Calculated properties

With MACE-MPA-0 (machine-learned potential), we obtain for monoclinic Co2MoTa (P21/m) a compression modulus of 239 GPa.
Calculations on La2AlTe (R-3m) with r2SCAN meta-GGA yield a compression modulus of 49 GPa.
Calculations on Nb3W2 (I4/mmm) with GGA-PBEsol yield a compression modulus of 233 GPa.
With r2SCAN meta-GGA, we obtain for monoclinic CsGe2H6K (Pm) a compression modulus of 11 GPa.
Calculations on MnCuS2 (R-3m) with PET-OMat-S (machine-learned potential) yield a compression modulus of 70 GPa.
Calculations on tetragonal AgGe2Hf (P4/nmm) with r2SCAN meta-GGA yield a compression modulus of 119 GPa.
Calculations on trigonal Cs2ScSe4Y (P-3m1) (on the lattice of Cs2YScS4) with SevenNet-l3i5 (machine-learned potential) yield a compression modulus of 62 GPa.
Calculations on tetragonal Al5NbTa2 (I4/mmm) with PET-OMAD-S (machine-learned potential) yield a compression modulus of 134 GPa.